Simulation summary

| compound | space group | case | functional | result |
|---|---|---|---|---|
| orthorhombic BaTb2ZnO5 | No. 62 | 300 K | r2SCAN | median free path (heat carriers) 45 nm; median speed (heat carriers) 2.6 km/s; median lifetime (heat carriers) 15 ps |
| monoclinic Ca2NbN3 | No. 15 | - | r2SCAN | volume 15.4 Å³/atom |